Calculated properties

r2SCAN meta-GGA predicts that a (103)-oriented surface of PbFCl-type CaClF (terminated by CaCl over F, from the bulk band edges) has an electron affinity χ of 1.13 eV.
HSE06 hybrid DFT gives the (110) surface of SbF5 (space group C2/c) (ending in F over F, F, F and F, from the bulk band edges) an electron affinity χ of 5.82 eV.
r2SCAN meta-GGA gives a (100)-oriented surface of PtSnTe (space group P2_13) (terminated by SnTe over 2 Pt, from the bulk band edges) an electron affinity χ of 4.63 eV.
HSE06 hybrid DFT gives the (011) surface of AgMgNiF6 (space group C2/c) (ending in F over 2 F, from the bulk band edges) an electron affinity χ of 6.60 eV.
HSE06 hybrid DFT gives a (100)-oriented surface of BaSr3O4 (space group Pm-3m) (terminated by Sr2O2 over BaSrO2, from the bulk band edges) an electron affinity χ of 0.25 eV.
HSE06 hybrid DFT gives a (100)-oriented surface of double perovskite Ba2ScNbO6 (space group Fm-3m) (terminated by Ba2O2 over ScNbO4, from the bulk band edges) an electron affinity χ of 0.30 eV.
HSE06 hybrid DFT gives a (116)-oriented surface of AgIn2SbTe2 (space group I-4m2) (terminated by AgIn2SbTe2 over AgIn2SbTe2, from the bulk band edges) an electron affinity χ of 4.64 eV.
r²SCAN+rVV10 predicts that a (10-12)-oriented surface of InGeSe3 (space group P-31m) (terminated by Se over Se, InGe, Se and Se, from the bulk band edges) has an electron affinity χ of 4.95 eV.
HSE06 hybrid DFT predicts that a (11-20)-oriented surface of rhombohedral BaBiO3 (space group R-3) (terminated by O over O and O, from the bulk band edges) has an electron affinity χ of 4.28 eV.
HSE06 hybrid DFT predicts that the (101) surface of Ag2InAlTe4 (space group I-4) (ending in Ag over Te and Ag, from the bulk band edges) has an electron affinity χ of 3.99 eV.
HSE06 hybrid DFT predicts that the (100) surface of ZrSe2S (space group P21/m) (ending in Se over S, from the bulk band edges) has an electron affinity χ of 4.45 eV.
HSE06 hybrid DFT gives a (11-20)-oriented surface of Y2(CN2)3 (space group R-3c) (terminated by CN4 over 2 C, from the bulk band edges) an electron affinity χ of 2.34 eV.
r²SCAN+U gives a (110)-oriented surface of wolframite-type MnMoO4 (space group P2/c) (terminated by 2 O over MnMo, from the bulk band edges) an electron affinity χ of 5.12 eV.
r²SCAN+U predicts that a (01-12)-oriented surface of Cs2KVF6 (space group R-3m) (terminated by F over 2 Cs, from the bulk band edges) has an electron affinity χ of 1.92 eV.
r²SCAN+rVV10 gives a (001)-oriented surface of Ge4SeS3 (space group Pm) (terminated by Se over Ge, from the bulk band edges) an electron affinity χ of 4.04 eV.
r²SCAN+rVV10 predicts that a (011)-oriented surface of RbBaPS4 (space group Pnma) (terminated by Rb over S, from the bulk band edges) has an electron affinity χ of 2.16 eV.
HSE06 hybrid DFT predicts that a (110)-oriented surface of CdIn2S4 (space group Fd-3m) (terminated by half a layer of S over half a layer of In, half a layer of S and CdInS2, from the bulk band edges) has an electron affinity χ of 5.01 eV.
HSE06 hybrid DFT predicts that the (010) surface of LiInW2O8 (space group C2/c) (ending in 4 O over In, from the bulk band edges) has an electron affinity χ of 3.70 eV.
r2SCAN meta-GGA gives a (110)-oriented surface of stannite-type Cu2FeSnSe4 (terminated by Se over 2 Cu, from the bulk band edges) an electron affinity χ of 5.14 eV.
r²SCAN+rVV10 predicts that a (100)-oriented surface of C2H4CuN8O2 (space group P-1) (terminated by H over 2 N, from the bulk band edges) has an electron affinity χ of 5.52 eV.
r2SCAN meta-GGA predicts that a (021)-oriented surface of Sr2VN3 (space group C2/c) (terminated by Sr over N, Sr (out of SrN), N (out of SrN), V, N and SrN, from the bulk band edges) has an electron affinity χ of 0.78 eV.
HSE06 hybrid DFT gives a (001)-oriented surface of LiSrP3O9 (space group P-1) (terminated by O over O and Sr, from the bulk band edges) an electron affinity χ of 1.44 eV.
r2SCAN meta-GGA gives a (0001)-oriented surface of AgRuO3 (space group R-3) (terminated by Ag over 3 O, from the bulk band edges) an electron affinity χ of 4.23 eV.
r²SCAN+rVV10 gives the (101) surface of Tm(NO3)3 (space group P21/c) (ending in O (out of NO3) over O (out of NO), half a plane of O, N (out of NO), TmO, NO2 (out of NO3) and NO2, from the bulk band edges) (remark: 4f levels left out) an electron affinity χ of 4.24 eV.
HSE06 hybrid DFT predicts that a (100)-oriented surface of SrCaMo2O8 (space group I-4m2) (terminated by 2 O over SrCaMo2O4, from the bulk band edges) has an electron affinity χ of 3.47 eV.
HSE06 hybrid DFT gives a (010)-oriented surface of Ba5Cd2Sb4O2 (space group C2/m) (terminated by Ba5Cd2Sb4O2 over Ba5Cd2Sb4O2, from the bulk band edges) an electron affinity χ of 2.85 eV.
r2SCAN meta-GGA gives a (11-20)-oriented surface of LaCuO3 (space group R-3c) (terminated by 2 O over O, from the bulk band edges) an electron affinity χ of 5.70 eV.
r2SCAN meta-GGA gives a (100)-oriented surface of Ba2SmOsO6 (space group Fm-3m) (terminated by O over 2 Ba, from the bulk band edges) (remark: 4f levels left out) an electron affinity χ of 2.12 eV.
HSE06 hybrid DFT gives a (21-30)-oriented surface of BaSn3O4 (space group P-62c) (terminated by Sn (out of Sn2O2) over Sn and BaO, from the bulk band edges) an electron affinity χ of 2.05 eV.
r2SCAN meta-GGA gives the (111) surface of ZnAl2Se4 (space group Fd-3m) (ending in half a plane of Al over Se, from the bulk band edges) an electron affinity χ of 4.72 eV.
r2SCAN meta-GGA predicts that a (101)-oriented surface of Sr7GeN6 (space group Pbcn) (terminated by Sr over Sr and SrN, from the bulk band edges) has an electron affinity χ of 0.67 eV.
HSE06 hybrid DFT gives a (11-1)-oriented surface of CuAlTeSe (space group Cc) (terminated by Cu over Se and Cu, from the bulk band edges) an electron affinity χ of 3.38 eV.